Within DFT-r2SCAN, a Ga atom (bonded to 4 O and 1 H; to 4 O without the defect; 1.68 Å from the defect) at interstitial H (charge -1; as H on metal; nearest metals Zn at 1.6 Å, Ga at 1.7 Å, Zn at 3.0 Å, Zn at 3.2 Å and Ga at 3.3 Å) in InGaZnO$_{4}$ in the amorphous state (remark: not checked against measurements; a learned potential made the glass; usually not the lowest form at this charge; without the cell's charged background, about 0.2 eV higher per unit of positive charge; with the core hole its sign may differ) is found to have an initial-state chemical shift of the Ga 1s binding energy from its mean in the defect-free film of -0.08 eV and an initial-state gallium 1s core-electron binding energy minus that of the same atom without the defect of -0.11 eV. Within scalar-relativistic r2SCAN, a free pair of neutral germanium and lanthanum atoms (lowest state found, φ defined by V(r) = (Z_1Z_2e²/4πε_0r)φ(r)) (remark: not checked against measurements; r2SCAN's free La atom has a configuration that isn't the lowest in CCSD(T)) is found to have a screening function at an interatomic distance of 1.6 Å of 0.000997, a screening function at an interatomic distance of 1.8 Å of 0.000377, a screening function at an interatomic distance of 2 Å of 2.11e-05, a screening function at an interatomic distance of 2.2 Å of -0.000166 and a screening function at an interatomic distance of 2.4 Å of -0.000249. Within r2SCAN+rVV10, MeOH adsorbed on α-cristobalite SiO2(101) with 4.9 F per nm² (molecularly adsorbed at 0.61 per nm²) is found to have a substrate deformation energy E$_{def}$,sub of 0.07 eV, an adsorbate deformation energy of 0.00 eV, an adsorbate-slab interaction energy, excluding deformation energies of -0.51 eV, a nonlocal dispersion component of E$_{ads}$ of -0.15 eV, a zero-point energy change upon adsorption (ΔZPE) of 0.04 eV and an ω$_{max}$ of the adsorbate (harmonic) of 3802 1/cm. Within r2SCAN ΔSCF on r2SCAN+rVV10 geometries, a surface Zn atom (bonded to 4 O, and to O of the adsorbate; 1.1 Å below the adsorbate-free surface's top heavy atom) beside the adsorbed product of the step OH* + CF3COOH → O2CCF3* + H2O on hydroxylated (0001) surface of wurtzite ZnO with 5.6 bridging OH groups per nm² (θ = 0.92 nm⁻²) (remark: its lab check passed, but had no case like this; the slab has an unscreened polarization field; the slab's own field lowers the top's lines by roughly 0.2 eV against the substrate's; the product may have lower forms) is found to have a Zn 2p3/2 binding energy shift relative to the substrate peak of 0.48 eV and an initial-state component of the Zn 2p3/2 binding energy shift with respect to the substrate line of 0.11 eV.